bixbyite In2O3 (space group Ia-3), Co on In's site, charge 0, spin 2, on the In site with 6 O at a mean 2.18 Å, about S6 symmetry, nucleus: In with 6 O at 2.13 to 2.23 Å, 3.31 Å from the atom with the most spin, mean of 6 alike / PBEsol on HSE06 geometries (remark: the isotropic part lacks core polarization) / isotropic ¹¹⁵In hyperfine coupling a: -2.09 MHz / axial ¹¹⁵In hyperfine coupling b (A∥ = a + 2b): 0.77 MHz
InGaZnO4 (space group P2/m), vacancy of In, Ga and Zn ordered in rows, charge 0, spin 1/2, on the In site with 6 O at a mean 2.19 Å, about C1 symmetry, nucleus: In with 6 O at 2.08 to 2.39 Å, 3.13 Å from the atom with the most spin / PBEsol on HSE06 geometries (remark: the state is in doubt; the isotropic part lacks core polarization) / isotropic ¹¹⁵In hyperfine coupling a: -26.4 MHz / axial ¹¹⁵In hyperfine coupling b (A∥ = a + 2b): -0.38 MHz